## SnO2 (P-3m1, No. 164), two-dimensional crystal, 1-layer slab
r2SCAN+D3(BJ) results
valence band maximum below the vacuum level: 8.78 eV
experiment: SnO2 (P42/mnm): ionisation energy = 8.6 eV

## fct FePt(110) slab, 9.5-Å-thick slab
GGA-PBEsol results
remark: doubtful
near-E_F spin polarization: -49.98 %

## ordered WS1.5Te0.5 (P-3m1, No. 164), indium incorporated on the tungsten sublattice (next to 6 S), doped with 25% indium
HSE results
remark: doubtful
net magnetic moment of the simulation cell (spin only): 0.082 μB
maximum atom-resolved spin moment: 0.020 μB

## ZrTaSi4 (Pm, No. 6)
GGA-PBE results
density of states N(E) averaged over approximately E_F ± 0.4 eV: 0.410 states/eV per atom

## In5GaN6 (P31m, No. 157)
GGA-PBEsol results
crystallographic density D_x: 6.838 g/cm³
mean nearest-neighbour distance: 2.067 Å
unit cell dimension a: 6.025 Å
unit cell dimension c: 5.623 Å
mean separation ⟨d⟩ between indium and its 4 closest neighbors: 2.158 Å
mean separation ⟨d⟩ between gallium and its 4 closest neighbors: 1.965 Å

## In4Se3S (P3m1), neutral S vacancy, 32-atom cell, from the pure elements
PBE+D3(BJ) results
formation energy: 2.61 eV

## Li3GaAl2O6 (C2/m)
DFT-LDA results
remark: doubtful
direction-averaged hole mass m_h (harmonic mean): 1.103 m₀

## rock-salt HfN (Fm-3m), (110) surface, 6.4 Å film
GGA-PBEsol results
surface energy σ: 3.08 J/m2

## GaAs, (110) film, about 8 Å thick
GGA-PBE results
valence band maximum below the vacuum level: 4.88 eV

## Ir5Sn7 (I4mm)
GGA-PBEsol results
remark: doubtful
density of states N(E) averaged over approximately E_F ± 0.4 eV: 0.372 states/eV per atom

## ordered ZnSnSb0.25P1.75 (P1, No. 1)
PBE0 results
calculated band gap E_g: 1.86 eV

## Li3Ga2AlO6 (C2/m)
DFT-LDA results
B_0: 150 GPa